Task: estimate the r2SCAN result for Sr2YbPaO6 (space group R-3m).
Answer: Yb local moment 0.93 μ_B

Task: estimate the r²SCAN+rVV10 result for NaInNpBr₆ (space group P-31c, no. 163).
Answer: Np local moment 3.01 μ_B and Br local moment -0.03 μ_B

Q: What does r²SCAN+U+rVV10 give for C₂H₉Cl₂NNiO₄ (space group P2₁, no. 4)?
A: The Ni local moment is 1.71 μ_B.

Q: What does r2SCAN give for YSc₅ (space group P-62m, no. 189)?
A: The Y local moment is 0.30 μ_B.